Computed values

When TiSiC$_{2}$ [P6$_{3}$mc] (-1.6% [0001] uniaxial strain) is calculated with DFT (PBEsol), the V/N is 12 Å³ per atom.
When YRe$_{2}$SiC [Cmcm] (+2% isotropic strain within the (001) plane) is calculated with SevenNet-0 (machine-learned potential), the V/N is 16 Å³ per atom.
We ran DFT (PBEsol) on Ta2NbW2C5 [R-3m] and found that its V/N is 11 Å³ per atom.
We ran DFT (PBEsol) on Y$_{2}$ScIn$_{3}$N$_{6}$ [C2] and found that its V/N is 13 Å³ per atom.